Calculated properties

rhombohedral MgCN2 [R-3m], magnesium-site tungsten, 1 out of 13 | r2SCAN | lattice constant a: 3.252 Å | lattice constant c: 14.22 Å | mean distance from the doped site to its 6 nearest neighbours: 2.184 Å | change in volume per atom: -0.118 %